First-principles data

aqueous cleavage of the Si-Si bond of SiF3-SiH2PH2 (a cluster model of phosphorus-doped silicon) by F⁻, microsolvated by 3 extra waters, 1 mol/L etchant, associative route | ωB97M-V/SMD//B3LYP-D4 (remark: this method missed its lab check; the change with temperature is unreliable) | activation free energy at 80 °C (largest rise from the reactants or any earlier minimum): 68.3 kJ/mol | per-bond log10 TST rate (rate in s⁻¹) for 1 M etchant at T = 80 °C: 2.8